According to DFT (r2SCAN), SrAu2GeS2Se2 (P1) (remark: doubtful: the cells may differ in a second way, such as a distortion that only some of them made, so their differences needn't come from the stated change) has a relative energy vs. C2 ordering of -9.180 meV atom⁻¹.